Hg2InAlI4 (P1) was studied in LDA, where its cell volume per atom equals 34.6 Å^3/atom.
Within r2SCAN, stannite Cu2ZnSiTe4 (I-42m, no. 121) (-0.75% [110] uniaxial strain) is found to have an average transverse strain of 0.210 %.
Within PET-OMat-S+D3(BJ) (machine-learned potential), CdHg2ZnTe4 (P3m1, no. 156) (remark: without LO-TO splitting) is found to have a maximum zone-center phonon frequency (no LO-TO splitting) of 177 cm^-1.
TaNb2Au6 (R-3m, no. 166) (6 GPa) was studied in HSE06, where its density of electronic states g(E) within roughly 0.2 eV on either side of the Fermi level equals 0.211 states/eV per atom.
Within PBEsol, RuIr2 (Cmcm, no. 63) is found to have a cell volume per atom of 13.8 Å^3/atom.
Within PBEsol, Ta2VMoGa2 (P-4m2, no. 115) is found to have a ΔHf of -0.23 eV per atom.
CdHgSSe (P3m1) was studied in PET-OMat-S (machine-learned potential), where its G_VRH equals 15.39 GPa, its E_VRH equals 41.53 GPa, its elastic stiffness constant C11 equals 66.92 GPa, its elastic stiffness constant C12 equals 37.83 GPa, its elastic stiffness constant C13 equals 31.80 GPa and its elastic stiffness constant C33 equals 76.89 GPa.
MgSc2O4 (Fd-3m, no. 227) was studied in BLYP, where its cell volume per atom equals 12.6 Å^3/atom.